| Crystal | Symmetry | System | Method | Compression modulus [GPa] |
|---|---|---|---|---|
| Sr2CaIn2As4 | C2/m | - | PET-MAD-S 1.6 (machine-learned potential) | 42 |
| Zr2GeSb3 | P-4m2, tetragonal | - | PET-MAD-S 1.6 (machine-learned potential) | 85 |
| Pt3Au3NiSn | Amm2, orthorhombic | - | SevenNet-l3i5 (machine-learned potential) | 166 |
| MoAu5 | Cmmm | on the lattice of MoRh5 | SevenNet-l3i5 (machine-learned potential) | 320 |
| K3RbZnP2 | R3m, rhombohedral | - | PET-MAD-S 1.6 (machine-learned potential) | 18 |
| RbKNaSb | P-3m1, trigonal | - | DFT-PBEsol | 14 |
| Cr4TiSe8 | P-3m1, trigonal | - | SevenNet-l3i5 (machine-learned potential) | 48 |
| TiZr2C2 | Immm, orthorhombic | at the lattice parameters of HfZr2C2 | SevenNet-0 (machine-learned potential) | 120 |
| Nb2Ti3Cu4 | P-3m1, trigonal | - | SevenNet-l3i5 (machine-learned potential) | 150 |
| indium antimonate | Cmmm, orthorhombic | - | DFT-PBEsol | 175 |
| In2PbC | P6_3/mmc, hexagonal | at the lattice parameters of In2SnC | hybrid DFT (HSE06) | 86 |
| Nb7Mn | I4/mmm, tetragonal | - | HSEsol | 195 |
| MgPb3Se2Te2 | Cmmm, orthorhombic | - | MACE-MPA-0 (machine-learned potential) | 43 |
| ordered Sn0.25Ge0.375Si0.375 | Amm2, orthorhombic | - | SevenNet-l3i5 (machine-learned potential) | 58 |
| ordered Zr0.5Ti0.5MnCo | C222_1, orthorhombic | - | MACE-MPA-0 (machine-learned potential) | 126 |
| La4Ir3Ge | Pmm2, orthorhombic | - | MACE-MPA-0 (machine-learned potential) | 76 |